Simulation summary

Ga6TeSe2S3, sheet, +1.6% uniaxial strain along a shortest lattice vector by PET-OMat-S (machine-learned potential) → energy relative to the unstrained structure 1.609 meV per atom, uniaxial stress (tension positive) 1.012 N/m
B8 barium oxide, uniaxial [1-100] strain of -0.8% by PBEsol → energy relative to the unstrained structure 0.330 meV per atom, uniaxial tensile stress (negative in compression) -0.593 GPa
tetragonal VTaO4 (I-4m2), -3% (110) biaxial strain, out-of-plane dimension fixed by MACE-MPA-0 (machine-learned potential) → energy relative to the unstrained structure 22.99 meV per atom, direction-averaged in-plane stress σip (positive for tension) -10.02 GPa
B1 strontium sulfide, +3.6% isotropic strain within the (110) plane by PBE → energy relative to the unstrained structure 20.53 meV per atom, direction-averaged in-plane stress σip (positive for tension) 3.209 GPa
orthorhombic ordered In0.5Al0.5P0.5As0.5 (Pmm2), under +1.8% shear between [100] and [010] by CHGNet 0.3.0 (machine-learned potential) → energy relative to the unstrained structure 0.081 meV per atom, shear stress 0.058 GPa
InAlN2 (P3m1), +0.5% biaxial strain in the (0001) plane by PBE+D3 → energy relative to the unstrained structure 0.528 meV per atom, direction-averaged in-plane stress σip (positive for tension) 1.524 GPa
trigonal TiSi2NbC4 (P3m1), -2.4% (0001) biaxial strain, out-of-plane dimension fixed by PBEsol (remark: doubtful) → energy relative to the unstrained structure 21.53 meV per atom
layered perovskite distrontium ruthenate, uniaxial [100] strain of -2% by PET-OMat-S (machine-learned potential) → energy relative to the unstrained structure 3.014 meV per atom, uniaxial tensile stress (negative in compression) -3.477 GPa